crystal	space group	theory	result
Ti-Cu-Al compound Ti6CuAl5	Cmmm, No. 65	DFT-r2SCAN	ΔEf -0.40 eV per atom
platinum hafnium germanide (Pt2HfGe)	Cmcm, No. 63	DFT-r2SCAN	n(Ge 4p) per atom summed over filled states 3.1; Ge 4p-band center vs. EF (occupied states) -4.88 eV
Ba-Mg-Rh compound BaMgRh2	R-3m, No. 166	DFT-r2SCAN	dNN(Mg–Rh) 2.65 Å; dNN(Ba–Rh) 2.90 Å
Hf-Ti compound Hf5Ti	P-62m, No. 189	DFT-r2SCAN	⟨V_Bader⟩(Hf) 22.8 Å3; ⟨V_Bader⟩(Ti) 15.0 Å3
Mg4Pt2Zn	R-3m	DFT-r2SCAN	bulk modulus 86 GPa
MgSO3	P21/c, No. 14	DFT-HSE06	calculated E_gap 6.72 eV
Pb2VO(AsO4)2	P21/c	r2SCAN+U	hole effective mass at 9° from the a* axis 1.9 m_e; hole effective mass along the b axis 3.2 m_e; effective mass of holes at 9° to the c-axis 13 m_e
silver cobalt fluoride (AgCoF6)	P-1, No. 2	r2SCAN+U+rVV10	elastic stiffness C11 73.7 GPa; elastic stiffness C12 15.7 GPa; elastic stiffness C13 36.1 GPa; elastic stiffness C22 48.4 GPa; elastic stiffness C23 28.2 GPa; elastic stiffness C33 79.3 GPa
Rh5PdAl4	P4/mmm	DFT-r2SCAN	interband part of Im ε(ω) at a photon energy of 0.5 eV 58; interband part of Im ε(ω) at a photon energy of 0.75 eV 44; interband part of Im ε(ω) at a photon energy of 1 eV 36; interband part of Im ε(ω) at a photon energy of 1.25 eV 32; interband part of Im ε(ω) at a photon energy of 1.5 eV 25; interband part of Im ε(ω) at a photon energy of 2 eV 18
scheelite-type EuWO4	-	DFT-r2SCAN	effective density of states in the valence band at 300 K 3.6e+21 per cm³; ΔE to next VB (same spin) 0.00 eV
silver gold tin telluride (AgAuSn2Te4)	P2/m, No. 10	r2SCAN+rVV10	real relative permittivity (n² − k²) at 633 nm 7.2; Im(ε) at 633 nm 22
BaSe2	I4/mmm	r2SCAN+rVV10	VB1–VB2 splitting 0.00 eV